Computed values

compound & space group & method & remark & heat of formation [eV/atom] & lab value \\
\hline
AlCu & No. 12 & rVV10 & doubtful: it includes the strain energy of another functional's geometry & -0.12 & AlCu (η2, C2/m): formation enthalpy -39.9 kJ/mol, or -0.207 eV/atom \\
Hg$_3$ZnS$_4$ & No. 38 & PBEsol & - & -0.31 & - \\
Ga8P5N3 & I4/mmm & LDA & doubtful: it includes the strain energy of another functional's geometry & 0.14 & - \\
HfZrAl6 & Cmcm & PBE & doubtful: it relaxed to a cell whose proportions differ from the given one's by over 8% & -0.45 & - \\
Ti$_2$NbC$_3$ & No. 71 & PBEsol & - & -0.86 & - \\
HfZr$_3$ & No. 194 & PBE & - & 0.00 & - \\
MgCdZnO3 & P3m1 & MACE-MPA-0+D3(BJ) (machine-learned potential) & - & -1.82 & - \\
Ba2ZrMnO6 & P4/mmm & PW91 & not the ground state; doubtful: it includes the strain energy of another functional's geometry & -2.89 & - \\